Simulation summary

* monoclinic Cr(BF4)2 [C2/c]: r2SCAN+U bulk over shear modulus 2.57, longitudinal sound speed 3.30 km/s, transverse sound speed 1.67 km/s, mean sound speed 1.87 km/s, Debye temperature 243 K, minimum lattice thermal conductivity 0.70 W/(m K)
* tetragonal Sr2LaIn [P4mm]: r2SCAN meta-GGA interband ε2 (0.5 eV) 29, interband ε2 (0.75 eV) 38, interband ε2 (1 eV) 33, interband ε2 (1.25 eV) 27, interband ε2 (1.5 eV) 21, interband ε2 (2 eV) 11
* YBi2 [Pnma]: r2SCAN+rVV10 colour CIELAB (L*) 82, colour CIELAB (a*) -4, colour CIELAB (b*) 2, colour CIELAB (C*) 4
* tetragonal MnNi2Pt [I-4m2]: r2SCAN meta-GGA nearest neighbours (Mn–Ni) 2.60 Å, nearest neighbours (Ni–Pt) 2.60 Å